DFT results

## ZnIn3PTeSe3 (space group P1)
r²SCAN results
calculated bandgap: 1.2 eV